Calculated properties

[HSE06] ZnRh5Mg2B2 in P4/mbm, point defect Ag_Mg, substituted fraction x = 1/8: substitution energy = 2.09 eV
[PET-MAD-S 1.6 (machine-learned potential)] Sn3GaPt2Ca2 in Cm, neutral point defect V_Ga, 32-atom host supercell, chemical potentials taken from the elemental phases: formation energy = 1.12 eV